DFT results

Compound	Space group	Functional	Result	experiment
Sr2NiNbO6	I4/m	r2SCAN+U	density ρ 5.82 g/cm3; energy relative to the most stable decomposition products 8 meV/atom; total DOS at the Fermi energy 0.09 per eV per atom	-
Cd2SbI	I-42d, #122	r2SCAN+rVV10	density ρ 5.30 g/cm3; energy relative to the most stable decomposition products 48 meV/atom; atomisation energy per atom 1.99 eV atom⁻¹	-
B5C2N5	P-1, #2	r²SCAN	density ρ 2.17 g/cm3; energy relative to the most stable decomposition products 61 meV/atom; atomisation energy per atom 6.93 eV atom⁻¹	-
BaTi2As2O	P4/mmm, #123	r²SCAN	density ρ 5.48 g/cm3; energy relative to the most stable decomposition products -35 meV/atom; atomisation energy per atom 5.15 eV atom⁻¹; total DOS at the Fermi energy 0.12 per eV per atom	-
BaMg(CO3)2	R-3c, #167	r²SCAN	density ρ 3.84 g/cm3; energy relative to the most stable decomposition products 1 meV/atom; atomisation energy per atom 5.91 eV atom⁻¹	BaMg(CO3)2 (norsethite): density = 3.838 g/cm³ (298 K, X-ray cell volume)
La32RuSb23	I-4, #82	PBEsol	density ρ 7.00 g/cm3; energy relative to the most stable decomposition products 10 meV/atom; total DOS at the Fermi energy 1.05 per eV per atom	-
Zr8Ru2N5	P4/mmm, #123	r²SCAN	density ρ 7.80 g/cm3; atomisation energy per atom 6.96 eV atom⁻¹; total DOS at the Fermi energy 0.226 per eV per atom	-
Ta6Al7	R-3m, #166	r²SCAN	density ρ 10.14 g/cm3; energy relative to the most stable decomposition products 27 meV/atom; atomisation energy per atom 5.91 eV atom⁻¹; total DOS at the Fermi energy 0.65 per eV per atom	-
HgIn2Se4	I-42m, #121	r2SCAN+rVV10	density ρ 6.26 g/cm3; energy relative to the most stable decomposition products -23 meV/atom; atomisation energy per atom 2.98 eV atom⁻¹	HgIn2Se4 (defect chalcopyrite, I-4): density = 6.3 g/cm³
Ca2Al6O11	C2/m, #12	r²SCAN	density ρ 3.67 g/cm3; energy relative to the most stable decomposition products 23 meV/atom; atomisation energy per atom 6.30 eV atom⁻¹	-
GeNb6O16	C2/c, #15	r²SCAN	density ρ 5.20 g/cm3; energy relative to the most stable decomposition products 9 meV/atom; atomisation energy per atom 6.57 eV atom⁻¹	-
Mn2Co3Pd7	P-3m1, #164	r²SCAN	density ρ 10.13 g/cm3; energy relative to the most stable decomposition products 107 meV/atom; atomisation energy per atom 4.25 eV atom⁻¹; total DOS at the Fermi energy 0.63 per eV per atom	-
Ba7EuZr2Ti6O24	R3m, #160	r²SCAN	density ρ 6.11 g/cm3; energy relative to the most stable decomposition products 10 meV/atom; atomisation energy per atom 6.55 eV atom⁻¹	-
Hf2V4Al3C3	C2/c, #15	r²SCAN	density ρ 7.21 g/cm3; energy relative to the most stable decomposition products -28 meV/atom; atomisation energy per atom 6.12 eV atom⁻¹; total DOS at the Fermi energy 0.50 per eV per atom	-
CsLa3Ir3Si10	Cmcm, #63	r²SCAN	density ρ 6.81 g/cm3; energy relative to the most stable decomposition products 49 meV/atom; atomisation energy per atom 5.50 eV atom⁻¹; total DOS at the Fermi energy 0.31 per eV per atom	-
YNHCl	R-3m, #166	r2SCAN+D4	density ρ 3.57 g/cm3; energy relative to the most stable decomposition products -7 meV/atom	-
La12Ni8O27	Cm, #8	r2SCAN+U	density ρ 6.93 g/cm3; energy relative to the most stable decomposition products 25 meV/atom	-
Sr4Al2Sb2Se3	R-3m, #166	r²SCAN	density ρ 4.38 g/cm3; energy relative to the most stable decomposition products 18 meV/atom; atomisation energy per atom 4.01 eV atom⁻¹	-
Nb2B3Sb	Cmcm, #63	r2SCAN+rVV10	density ρ 7.16 g/cm3; atomisation energy per atom 6.48 eV atom⁻¹; total DOS at the Fermi energy 0.244 per eV per atom	-
RePt2	P-3m1, #164	r²SCAN	density ρ 21.29 g/cm3; energy relative to the most stable decomposition products 99 meV/atom; atomisation energy per atom 6.37 eV atom⁻¹; total DOS at the Fermi energy 0.89 per eV per atom	-
La5Ni2Si3	P2_1/m, #11	r²SCAN	density ρ 6.02 g/cm3; energy relative to the most stable decomposition products 5 meV/atom; atomisation energy per atom 4.95 eV atom⁻¹; total DOS at the Fermi energy 0.77 per eV per atom	-
Zr4As3	I-43d	r²SCAN	density ρ 7.20 g/cm3; energy relative to the most stable decomposition products 62 meV/atom; atomisation energy per atom 5.66 eV atom⁻¹; total DOS at the Fermi energy 0.62 per eV per atom	-
ThAs2	Pnma, #62	r²SCAN	density ρ 8.71 g/cm3; energy relative to the most stable decomposition products -13 meV/atom; atomisation energy per atom 5.12 eV atom⁻¹; total DOS at the Fermi energy 0.06 per eV per atom	-
Ta8AsS	C2/m, #12	r²SCAN	density ρ 14.67 g/cm3; energy relative to the most stable decomposition products 74 meV/atom; atomisation energy per atom 7.26 eV atom⁻¹; total DOS at the Fermi energy 0.58 per eV per atom	-